DFT results

single Mo adatom on the Cu(100) surface alloy with 25 at.% Ru in the outermost layer
functional: DFT-PBEsol
remark: the adatom is metastable, as it's lower once it enters or rearranges the surface; the added element's arrangement is assumed
distance to the nearest Ru atom (at its lowest site): 2.12 Å
height above the clean surface's outermost atom (at its lowest site): 1.55 Å
Bader charge (at its lowest site): 0.47 e
magnitude of its Hirshfeld spin moment (at its lowest site): 0.88 μB

one Ru adatom on Ru(0001) with substitutional Ge at x = 0.25 in the first atomic layer
functional: DFT-PBEsol
remark: the added element's arrangement is assumed
distance to the nearest Ru atom (at the easiest hop's saddle): 2.28 Å
height above the clean surface's outermost atom (at the easiest hop's saddle): 1.51 Å
Bader charge (at the easiest hop's saddle): -0.08 e
magnitude of its Hirshfeld spin moment (at the easiest hop's saddle): 0.00 μB

a single Rh adatom on bare RuAl(110)
functional: rev-vdW-DF2
distance to the nearest Ru atom (at its lowest site): 2.41 Å
height above the clean surface's outermost atom (at its lowest site): 1.75 Å
Bader charge (at its lowest site): -0.66 e
magnitude of its Hirshfeld spin moment (at its lowest site): 0.00 μB

a single Cu adatom on one layer of pseudomorphic Ru on Rh(111)
functional: DFT-PBEsol
remark: the added element's arrangement is assumed
distance to the nearest Ru atom (at the easiest hop's saddle): 2.41 Å
height above the clean surface's outermost atom (at the easiest hop's saddle): 1.93 Å
Bader charge (at the easiest hop's saddle): 0.10 e
magnitude of its Hirshfeld spin moment (at the easiest hop's saddle): 0.00 μB

individual Ru adatom on top of the second pseudomorphic Ru layer on Pt(111)
functional: r²SCAN+rVV10
remark: the added element's arrangement is assumed
distance to the nearest Ru atom (at the easiest hop's saddle): 2.28 Å
height above the clean surface's outermost atom (at the easiest hop's saddle): 1.54 Å
Bader charge (at the easiest hop's saddle): -0.09 e
magnitude of its Hirshfeld spin moment (at the easiest hop's saddle): 1.00 μB